Calculated properties

Zr3Be3Si2B (P-62m) by r²SCAN → phonon-limited resistivity at 300 K along the best direction in r2SCAN 11.32 μΩ cm, ratio of the highest to the lowest resistivity by direction in r2SCAN 1.69, phonon-limited resistivity at 77 K by Ziman's formula in r2SCAN 1.12 μΩ cm, rise of the phonon-limited resistivity with temperature at 300 K 0.435 % per K, Drude lifetime of the electrons at 300 K in r2SCAN 21.8 fs, plasma energy in r2SCAN 4.14 eV